Q: What does PBEsol give for HfO2: polar orthorhombic HfO2 with 1 Al, 1 La and 1 O added, and 2 Hf removed, in charge state −2, structure 05d724?
A: The energy referenced to the starting point is -0.13 eV.

Q: What does PBEsol give for GaN: GaN with 1 In, 2 N and 1 Si added, and 2 Ga removed, in charge state +1, structure 27d2c5?
A: The energy referenced to the starting point is -2.47 eV.

Q: What does PBEsol give for Si: silicon with 3 P added and 4 Si removed, in charge state +1, structure f8a05c?
A: The energy referenced to the starting point is 0.17 eV.

Task: estimate the PBEsol result for InSe: monolayer InSe with 3 S added and 1 Se removed, structure 0241e6.
Answer: energy referenced to the starting point 0.00 eV

Q: What does PBEsol give for Ge: the Ge(001) surface with 3 P and 3 H added, structure 9d03e5?
A: The energy referenced to the starting point is 0.26 eV.

Task: estimate the PBEsol result for SiC: 4H-SiC with 1 C, 1 N and 1 O added, and 2 Si removed, structure 24a540.
Answer: energy referenced to the starting point -14.91 eV

Task: estimate the PBEsol result for Ru: the Ru(0001) surface with 2 O and 1 H added, structure d7c77b.
Answer: energy referenced to the starting point -0.98 eV

Q: What does PBEsol give for TiN: the TiN(001) surface with 1 N and 4 O added, structure 01b18d?
A: The energy referenced to the starting point is 1.47 eV.

Q: What does PBEsol give for SiO2: α-quartz with 1 F and 2 H added, in charge state −1, structure ededdf?
A: The energy referenced to the starting point is -1.13 eV.

Task: estimate the PBEsol result for BN: monolayer hexagonal BN with 2 C and 2 O added, structure 4e5134.
Answer: energy referenced to the starting point -0.07 eV

Q: What does PBEsol give for Al2O3: α-Al2O3 with 1 C, 2 O and 2 H added, and 1 Al removed, in charge state −1, structure b7326f?
A: The energy referenced to the starting point is -1.92 eV.

Task: estimate the PBEsol result for AlN: AlN with 3 N, 1 Sc and 1 Si added, and 2 Al removed, in charge state +1, structure e98c0c.
Answer: energy referenced to the starting point 2.04 eV